Calculated properties

[transition-state theory on HSE06-D3(BJ)//r²SCAN+rVV10] methylated amorphous SiO2 with 2.8 × 10¹⁴ Si-CH3/cm² and 1.4 × 10¹⁴ OH/cm² (SiOCH model), tricarbonyl(trimethylenemethane)ruthenium adsorbed on a full inhibitor layer of methanesulfonic acid (bound by MeSO3H + OH* → CH3SO3* + H2O; 0.7 per nm²), 1.45 nm² periodic slab, gas held at 10 Pa (remark: not checked against measurements; one patch of a glass that a learned potential made; the slab may have a lower form; with estimated vibrations): log10 of the fractional coverage of physisorbed or chemisorbed intact molecules in equilibrium with the gas at 250 °C, not counting reactions = -9.0
[transition-state theory on rev-vdW-DF2//r²SCAN+rVV10] bare TiN(100) slab, MoCl5 adsorbed on a full inhibitor layer of pivalic acid (bound by tBuCOOH → C5H9O2* + ½ H2; 3.9 per nm²), 1.78 nm² periodic slab, gas held at 10 Pa (remark: not checked against measurements; each molecule is taken to wait as the bound ion; the adsorbed precursor is ionized, so this holds only at about one per cell; the reference layer relaxed to a lower form; with estimated vibrations): log10 of the fractional coverage of physisorbed or chemisorbed intact molecules in equilibrium with the gas at 400 °C, not counting reactions = -4.6
[transition-state theory on ωB97M-V//r²SCAN+rVV10] a-Al2O3 slab with 7.2 surface OH per nm², hexafluoroacetylacetone (enol) adsorbed, 1.11 nm² periodic slab, gas held at 10 Pa (remark: not checked against measurements; one patch of a glass that a learned potential made; the slab has a lower form): log10 of the fractional coverage of physisorbed or chemisorbed intact molecules in equilibrium with the gas at 250 °C, not counting reactions = -3.1
[transition-state theory on HSE06-D3(BJ)//r²SCAN+rVV10] a-Si3N4 slab terminated by NH2 (4.3 nm⁻²) and NH (4.3 nm⁻²), RuO4 adsorbed on a full inhibitor layer of CF3COOH (bound by CF3COOH + NH2* → C2O2F3* + NH3; 3.4 per nm²), 1.16 nm² periodic slab, gas held at 10 Pa (remark: not checked against measurements; one patch of a glass that a learned potential made; the slab has a lower form; with estimated vibrations): log10 of the fractional coverage of physisorbed or chemisorbed intact molecules in equilibrium with the gas at 250 °C, not counting reactions = -7.3
[transition-state theory on r²SCAN+rVV10] bare W(110), tricarbonyl(cycloheptatriene)molybdenum adsorbed on a full inhibitor layer of trimethoxy(propyl)silane (bound by Si(nPr)(OMe)3 → SiC5H13O2* + CH2O* + ½ H2; 2.0 per nm²), less one molecule per cell,, 1.48 nm² cell, gas at 10 Pa (remark: not checked against measurements; the adsorbed molecule has taken so much charge that it has all but reacted; the reference layer relaxed to a lower form; with estimated vibrations): log10 of the fractional coverage of physisorbed or chemisorbed intact molecules in equilibrium with the gas at 250 °C, not counting reactions = 0.0
[transition-state theory on r²SCAN+rVV10] bare Mo(110) slab, MoO2Br2 adsorbed on a full inhibitor layer of acetylacetone (enol) (bound by Hacac → C5H7O2* + ½ H2; 3.3 per nm²), 1.54 nm² periodic slab, gas held at 10 Pa (remark: not checked against measurements; it binds more strongly between the inhibitors; rates may be too high at low temperature; the adsorbed precursor is ionized, so this holds only at about one per cell; with estimated vibrations): log10 of the fractional coverage of physisorbed or chemisorbed intact molecules in equilibrium with the gas at 400 °C, not counting reactions = -7.6
[transition-state theory on r²SCAN+rVV10] bare Ru(0001), (2,4-dimethylpentadienyl)(ethylcyclopentadienyl)ruthenium adsorbed on a full inhibitor layer of acetic acid (bound by AcOH → C2H3O2* + ½ H2; 7.6 per nm²), less one molecule per cell,, 1.57 nm² cell, gas at 10 Pa (remark: not checked against measurements; with estimated vibrations): log10 of the fractional coverage of physisorbed or chemisorbed intact molecules in equilibrium with the gas at 250 °C, not counting reactions = -10.3